At the PBEsol on HSE06 geometries level, C on O's site next to Ge on Al's site in alpha-Al2O3 in R-3c (charge +1, spin 1, about C1 symmetry, nucleus: Al with 5 O at 1.79 to 1.99 Å and 1 C at 2.19 Å, 2.19 Å from the atom with the most spin) (remark: the sign means little, as η is near 1) shows a quadrupole coupling eQVzz/h of ²⁷Al of 4.00 MHz.